DFT results

According to r2SCAN, tetragonal FeIr<sub>4</sub>TiZn<sub>2</sub> [P4/mmm, no. 123] has an on-site magnetic moment m_Ti of -0.10 Bohr magnetons, an on-site magnetic moment m_Fe of 3.41 Bohr magnetons and an on-site magnetic moment m_Ir of 0.27 Bohr magnetons. According to r2SCAN, monoclinic MnNb<sub>2</sub>Te<sub>4</sub> [C2/m, no. 12] has a shear elastic modulus of 29.7 GPa, an elastic modulus (E) of 76.5 GPa, a Poisson coefficient of 0.29, a density ρ of 7.13 g/cm^3, a modulus of hydrostatic compression of 59.5 GPa and a universal elastic anisotropy (A<sub>U</sub>) of 1.0. According to r2SCAN, orthorhombic Sc<sub>2</sub>YZr [Amm2, no. 38] has an average volume per atom of 26 Å³ per atom. According to r2SCAN, monoclinic Mg<sub>2</sub>Pd<sub>8</sub>Sb [C2/m, no. 12] has an absorptive part ε<sub>2</sub> of the interband dielectric function averaged from 800 to 2500 nm of 40. According to r2SCAN, cubic IrMgNbRu [F-43m, no. 216] has an interband imaginary permittivity ε″ at 3 eV of 35 and an interband imaginary permittivity ε″ at 5 eV of 14. At the r2SCAN level, tetragonal O<sub>4</sub>PaPu [I4<sub>1</sub>/amd, no. 141] shows a net spin moment of 0.8 μ_B/atom. According to r²SCAN+rVV10, rhombohedral As<sub>8</sub>La<sub>5</sub>Y<sub>3</sub> [R-3m, no. 166] has an ε<sub>1</sub> at 633 nm of 8.2 and an imaginary part of the dielectric function at 633 nm of 9.1. At the r²SCAN+rVV10 level, Cs2AgAlSb2 [Ibam] shows an antimony 5s band centre (filled states only, valence band top at zero) of -8.83 eV, a Sb 5p PDOS per atom integrated over occupied states of 4.2 and an antimony 5p band centre (filled states only, valence band top at zero) of -2.03 eV.